DFT results

Task: estimate the r2SCAN+rVV10 result for the band of the bend of OH bonded to Si (mixed with the Si-O stretch of OH bonded to Si; motion of the slab's own bonds; one mode per cell) at the reacting site before the step O-H* + Hf(NEt2)4 → O-Hf(NEt2)3* + HNEt2 on α-cristobalite SiO2(101) with 4.9 single silanols per nm² (1.6 nm² cell) (remark: not checked against measurements).
Answer: infrared intensity (per cell, field normal to the surface) 2.2 km/mol